Computed values

monoclinic Ga3AlNAs3 (Pm), (001) in-plane biaxial strain of +0.5% by optB86b-vdW => average volume per atom 19.6 Å³/atom
hexagonal YCu2Ga3 (P6/mmm) by AM05 => average volume per atom 15.9 Å³/atom
MgCd5S3Se3 (P3m1) by CAM-B3LYP => average volume per atom 26.8 Å³/atom
orthorhombic ordered Sn1.5Ge0.5C (Imm2) by DFT-PBEsol => average volume per atom 19.4 Å³/atom
tetragonal Ti3ZnCo2 (P4/mmm) by DFT-HSE06 => average volume per atom 13.6 Å³/atom
monoclinic La2PBr2 (C2/m) by BEEF-vdW => average volume per atom 33.3 Å³/atom
monoclinic ordered Ta3ZnGa0.5Al1.5 (C2) by SevenNet-0 (machine-learned potential) => average volume per atom 16.5 Å³/atom
tetragonal TiVN (P4/nmm) by PET-OMat-S (machine-learned potential) => average volume per atom 11.2 Å³/atom